Simulation summary

DFT (LDA) predicts that the (100) surface of ScHf2Zn9 (C2/m) (8.4 Å film) has a near-Fermi-level density of states (DOS, window half-width ≈ 0.2 eV) of 0.623 states/eV per atom. DFT-HSE06 gives the (100) orthorhombic Hf$_2$Ga$_2$Al surface (Fdd2) (t$_{film}$ = 9.3 Å) a near-Fermi-level density of states (DOS, window half-width ≈ 0.2 eV) of 0.466 states/eV per atom. DFT (LDA) gives a (100) surface slab of VWRu (slab thickness of about 8 Å) a near-Fermi-level density of states (DOS, window half-width ≈ 0.2 eV) of 0.974 states/eV per atom. DFT-HSE06 gives the (100) tetragonal YbNi$_2$B$_2$C surface (I4/mmm) (t$_{film}$ = 3.5 Å) a near-Fermi-level density of states (DOS, window half-width ≈ 0.2 eV) of 0.335 states/eV per atom. r2SCAN+SOC predicts that the (100) surface of Rh3Pt7 (C2/m) (13.7 Å film) has a near-Fermi-level density of states (DOS, window half-width ≈ 0.2 eV) of 1.621 states/eV per atom. HISS gives the (101) surface of Hf3Zn2 (P4/mmm) (9.5 Å film) a near-Fermi-level density of states (DOS, window half-width ≈ 0.2 eV) of 0.595 states/eV per atom. PBEsol+SOC gives the (11-20) surface of UPt (R-3m) (5.7 Å film) a near-Fermi-level density of states (DOS, window half-width ≈ 0.2 eV) of 2.488 states/eV per atom, a largest local magnetic moment (spin contribution) of 1.340 Bohr magnetons and a largest magnitude of the atomic orbital moment μ$_L$ of 0.941 Bohr magnetons. DFT-PBEsol predicts that a (110) surface slab of Ti$_3$Te$_4$ (slab thickness of about 7 Å) has a near-Fermi-level density of states (DOS, window half-width ≈ 0.2 eV) of 0.960 states/eV per atom. AM05 predicts that the (010) monoclinic Zr$_2$Mo$_3$Si$_4$ surface (P2$_1$/c) (t$_{film}$ = 10.1 Å) has a near-Fermi-level density of states (DOS, window half-width ≈ 0.2 eV) of 0.598 states/eV per atom. DFT (LDA) predicts that the (010) monoclinic Y$_6$ZnSe$_5$ surface (C2/m) (t$_{film}$ = 12.1 Å) has a near-Fermi-level density of states (DOS, window half-width ≈ 0.2 eV) of 0.485 states/eV per atom. DFT-PBEsol gives the (10$\bar{1}$0) rhombohedral AuBi$_2$Sb surface (R$\bar{3}$m) (t$_{film}$ = 5.0 Å) a near-Fermi-level density of states (DOS, window half-width ≈ 0.2 eV) of 0.320 states/eV per atom. DFT-HSE06 gives the (10-11) surface of hcp Ru (P63/mmc) (8.2 Å film) a near-Fermi-level density of states (DOS, window half-width ≈ 0.2 eV) of 0.871 states/eV per atom. DFT-r2SCAN predicts that the (11$\bar{2}$0) trigonal Nb$_2$Ru surface (P$\bar{3}$m1) (t$_{film}$ = 4.5 Å) has a near-Fermi-level density of states (DOS, window half-width ≈ 0.2 eV) of 1.067 states/eV per atom. DFT-r2SCAN gives a (001) surface slab of Ti$_4$CSb$_2$ (thickness: approx. 14 Å, indexing: ordered cell, substitution: Hf for outermost Ti) a near-Fermi-level density of states (DOS, window half-width ≈ 0.2 eV) of 0.628 states/eV per atom. DFT-r2SCAN gives the (010) orthorhombic VNiGe surface (Pnma) (t$_{film}$ = 5.4 Å) a near-Fermi-level density of states (DOS, window half-width ≈ 0.2 eV) of 0.650 states/eV per atom, a spin polarisation in the vicinity of the Fermi level of 38.24 % and a largest local magnetic moment (spin contribution) of 2.319 Bohr magnetons. r2SCAN+D3(BJ)-ATM predicts that the (001) cubic LaIrGe surface (P2$_1$3) (t$_{film}$ = 12.9 Å) has a near-Fermi-level density of states (DOS, window half-width ≈ 0.2 eV) of 0.520 states/eV per atom.